{"formula": "CH2C adsorbed on the Ir(111) surface precovered with 3.9 × 10^14 C atoms/cm²", "case": "cell cross-section 1.03 nm^2", "xc": "rev-vdW-DF2", "remark": "the search may have missed a lower arrangement of the layer", "shortest C-Ir distance (adsorbate C, surface Ir) [Å]": 1.99, "C–C bond length in the adsorbate [Å]": 1.41, "internal C-H bond length of the adsorbate [Å]": 1.09}